Simulation summary

With r²SCAN, we obtain for Ga₅As₄Sb [R3m] (at 1.5 GPa) a lowest ω_opt(Γ) (< 0 if imaginary) of 39.87 1/cm.
Calculations on the magnesium titanium zirconium carbide MgTiZr₂C [P4/mmm] with PET-OMAD-S (machine-learned potential) yield a lowest ω_opt(Γ) (< 0 if imaginary) of 154.3 1/cm.
With rVV10, we obtain for SnTiS₂Se₂ [Pm] (at 4 GPa) a lowest ω_opt(Γ) (< 0 if imaginary) of 62.81 1/cm.
With EAM (force field), we obtain for the Ta-W compound Ta₅W₃ [Cmmm] a lowest ω_opt(Γ) (< 0 if imaginary) of 84.54 1/cm.